When a Ti-for-Ta substitution (site 1 of 2) in rhombohedral tantalum niobium carbide Ta4Nb3C7 in R-3m (8.33% Ti) is calculated with SOGGA, the electronic density of states near the Fermi level (within about 0.4 eV) is 0.332 states/eV per atom.